Calculated properties

a free-standing (101) film of 6 cation layers cut from tetragonal (P42/nmc) HfO2, indexed on a 3.6 × 3.6 × 5.2 Å cell, bare, doped with 2 Al for Hf and 1 O vacancy per 45 Å² cell, dopants in the middle layers by LDA on r2SCAN+rVV10 geometries (remark: not checked against measurements; the doped film is only metastable) → solution energy (taking up corundum and giving off monoclinic HfO2) 1.155 eV per Al, magnitude of the change on doping in the vacuum-level step 0.10 eV